Within RPBE, copper atom replacing ruthenium at the Σ3 [1-10](111) symmetric tilt grain boundary in RuAl of CsCl type (one solute atom per 0.62 nm²) (remark: not checked against measurements) is found to have a solute segregation energy to the energetically preferred site from a substitutional site in bulk RuAl (negative if bound) of 0.11 eV.